orthorhombic BeNa₂O₁₂Si₅ (C222₁) was studied in r²SCAN, where its average volume per atom equals 12.8 Å³ per atom.

orthorhombic Cl₄MgMn (Fdd2) was studied in r2SCAN+U, where its average volume per atom equals 22.2 Å³ per atom.